Computed values

LDA+SOC run on tetragonal Au2CoSc3 in #123 finished: density of electronic states g(E) within roughly 0.2 eV on either side of the Fermi level = 0.786 states/eV per atom, maximum spin magnetic moment on a single atom = 0.003 μB
PBEsol run on tetragonal Al4Ga2CuLa in #123 finished: density of electronic states g(E) within roughly 0.2 eV on either side of the Fermi level = 0.263 states/eV per atom, G_VRH = 49.94 GPa, E_Hill = 126.0 GPa, elastic stiffness coefficient c11 = 127.2 GPa, elastic stiffness coefficient c12 = 65.90 GPa, elastic stiffness coefficient c13 = 62.17 GPa
r²SCAN-L run on tetragonal Sc2S in #129, +0.75% biaxial strain in the (100) plane finished: density of electronic states g(E) within roughly 0.2 eV on either side of the Fermi level = 0.775 states/eV per atom, strain energy E_s = 0.743 meV per atom, average in-plane stress (σ_xx + σ_yy)/2 (tensile > 0) = 0.880 GPa
rSCAN run on monoclinic Rh2Ba2Si3Ge3 in #5, -1.5% uniaxial strain along [001] finished: density of electronic states g(E) within roughly 0.2 eV on either side of the Fermi level = 0.402 states/eV per atom
LDA run on orthorhombic Ga4NAs3 in #38, on the lattice of Al4NAs3 finished: density of electronic states g(E) within roughly 0.2 eV on either side of the Fermi level = 0.131 states/eV per atom
HISS+SOC run on tetragonal AuPt in #129 finished: density of electronic states g(E) within roughly 0.2 eV on either side of the Fermi level = 0.453 states/eV per atom, mean Fermi velocity ⟨v_F⟩ = 6.954 10⁵ m/s
HSEsol run on orthorhombic NiRhIrTa in #47, on the lattice of HfIrRhNi finished: density of electronic states g(E) within roughly 0.2 eV on either side of the Fermi level = 0.186 states/eV per atom, spin polarization near the Fermi level = -44.62 %, maximum spin magnetic moment on a single atom = 0.768 μB
PBEsol run on cubic MnSn3O in #221 finished: density of electronic states g(E) within roughly 0.2 eV on either side of the Fermi level = 0.483 states/eV per atom, spin polarization near the Fermi level = -25.88 %, maximum spin magnetic moment on a single atom = 4.290 μB